First-principles data

Al/Rh-terminated RhAl(110) with one Al atom 4.3 Å below the surface replaced by Nb by rev-vdW-DF2 -> height of Nb above the clean surface's top atoms -4.25 Å, displacement of Nb from the lattice site 0.06 Å, distance from Nb to the nearest Rh 2.57 Å, distance from Nb to the nearest Al 3.02 Å, Bader charge of Nb 1.34 e, largest displacement of a host atom 0.12 Å
ferromagnetic Co(0001) surface with one top-plane Co atom replaced by Nb by rev-vdW-DF2 -> height of Nb above the clean surface's top atoms 0.21 Å, displacement of Nb from the lattice site 0.21 Å, distance from Nb to the nearest Co 2.53 Å, Bader charge of Nb 0.90 e, change in the slab's magnetic moment -5.0 μB, largest displacement of a host atom 0.05 Å